| Crystal | Symmetry | Case | Theory | Minimum Ga–Sb distance at maximum stress among atoms that are neighbors in the unstrained crystal [Å] | Length of the longest original Ga–Sb bond at the stress maximum [Å] |
|---|---|---|---|---|---|
| gallium antimonide | F-43m | (111)[11-2] shear at a constant hydrostatic pressure of 8 GPa, other stress components relaxed, stress and strain relative to the hydrostatic state | r²SCAN | 2.55 | 2.58 |